rev-vdW-DF2 run on CH2 adsorbed on a (110) molybdenum surface already carrying 2.3 acetylacetonate groups per square nanometer, 1.75 nm² cell, acac: acetylacetonate (remark: the layer rearranges into a lower form than its reference) finished: nearest surface Mo distance from adsorbate C = 2.14 Å, nearest surface Mo distance from adsorbate H = 1.97 Å, length of the longest C-H bond within the adsorbed species = 1.20 Å